Simulation summary

Within PBEsol on r²SCAN geometries, In on Nb's site in amorphous Ni60Nb40 (mean over sites) (remark: not checked against measurements; a learned potential made the glass; only 2 sites gave a value; sites were chosen for an easy hop of the host's atom) is found to have a defect-pair binding energy with a neighbouring V_Nb (positive: attractive, negative: repulsive) of 0.06 eV and an Em into a neighbouring V_Nb of 0.44 eV.

Within RPBE on r²SCAN geometries, Ta_Nb in a-NbN (site average) (remark: not checked against measurements; a learned potential made the glass; sites were chosen for an easy hop of the host's atom) is found to have a defect-pair binding energy with a neighbouring V_Nb (positive: attractive, negative: repulsive) of 0.06 eV, an Em into a neighbouring V_Nb of 1.49 eV and a vacancy-hop activation energy relative to Nb self-diffusion (migration barrier difference minus binding energy) of -0.01 eV.